1. Sc11Tl2B20 in #187: r²SCAN formation energy -0.82 eV per atom
2. Na3Mo3Sb2As in P21/m, no spin: r2SCAN+rVV10 formation energy -0.31 eV per atom
3. K5Li3Ba4Mg4H24 in R3m: r²SCAN formation energy -0.42 eV per atom
4. Zn2SiS4 in #121: HSE06 formation energy -0.86 eV per atom